compound	symmetry	functional	result
Rb2NaFeOF5	I4mm	r²SCAN+U	average Bader volume of Rb 23.1 Å3; average Bader volume of Na 8.0 Å3; average Bader volume of Fe 6.7 Å3; average Bader volume of O 15.2 Å3; average Bader volume of F 14.4 Å3
B$_2$C$_2$La	P4/mbm	r2SCAN	ε$_2$^inter(3 eV) 5.3; ε$_2$^inter(5 eV) 5.7
C$_{40}$H$_{26}$K$_2$O$_8$	C2/c	r²SCAN+rVV10	electron effective mass at 6° from the c axis 3.2 m_0; electron effective mass at 6° from the normal to the bc plane 13 m_0; effective mass of electrons along the crystallographic b axis 17 m_0
InPd$_2$Sc$_4$Zn	R$\bar{3}$m	r2SCAN	ρλ figure of merit along the worst transport axis 11.8 ×10⁻¹⁶ Ω m²